First-principles data

With r2SCAN+rVV10, we obtain for GeH4 precursor or reactant on a fluorinated monoclinic ZrO2(-111) surface with 18.0 fluorine atoms per nm² (undissociated, 0.75 molecules/nm²) (remark: the surface is metastable, as it has a lower form) a shortest bond from adsorbate H to surface Zr of 2.44 angstrom and a largest Ge-H bond length change, adsorbed minus free molecule of 0.024 angstrom.